crystal & space group & system & functional & longest distance from O to its first shell of neighbours [Å] & strain normal to the (001) plane [%] \\
\hline
SrHfO3 & Pnma & +3.6% biaxial strain in the (001) plane & DFT-PBEsol & 2.135 & -2.801 \\